Calculated properties

## zirconium tin telluride (Zr3SnTe8) (No. 186), neutral native Sn interstitial, 24-atom cell
r2SCAN meta-GGA results
largest shift of a host atom: 0.697 Å

## magnesium nickel fluoride (MgNiF5) (No. 15), neutral native Mg interstitial, 28-atom cell
r2SCAN meta-GGA results
remark: not the ground state
largest shift of a host atom: 0.541 Å

## tin germanide (SnGe13) (No. 1), neutral native Sn interstitial, 28-atom cell
r2SCAN meta-GGA results
largest shift of a host atom: 3.350 Å

## sodium calcium lutetium hydride (NaCaLuH6) (No. 174), neutral He in an interstitial position, 27-atom cell
HSE06 hybrid DFT results
largest shift of a host atom: 0.388 Å

## Ga6SbAs5 (No. 157), neutral native Ga interstitial, 36-atom cell
r2SCAN meta-GGA results
largest shift of a host atom: 0.119 Å

## indium aluminum arsenide (In3AlAs4) (No. 115), neutral native In interstitial, 32-atom cell
r2SCAN meta-GGA results
largest shift of a host atom: 0.301 Å

## magnesium yttrium hafnium oxide (MgY2HfO6) (No. 146), neutral native Hf interstitial, 40-atom cell
r2SCAN meta-GGA results
largest shift of a host atom: 1.942 Å

## manganese tin sulfide (Mn3Sn2S2) (No. 166), neutral missing Mn atom, 28-atom cell
DFT (PBEsol) results
largest shift of a host atom: 0.220 Å

## hafnium tantalum tin selenide (Hf2TaSn2Se10) (No. 12), neutral native Sn interstitial, 45-atom cell
r2SCAN+D3(BJ) results
largest shift of a host atom: 0.398 Å

## Ti-W compound Ti3W (No. 63), neutral missing Ti atom (14-fold site), 32-atom cell
r2SCAN meta-GGA results
largest shift of a host atom: 0.286 Å

## copper bismuth oxide (Cu7BiO12) (No. 204), neutral H in an interstitial position, 40-atom cell
r2SCAN meta-GGA results
largest shift of a host atom: 0.157 Å

## Hf3AlCN (No. 164), neutral native Hf interstitial, 48-atom cell
r2SCAN meta-GGA results
remark: doubtful: a label or description may not fit the structure that was computed
largest shift of a host atom: 2.674 Å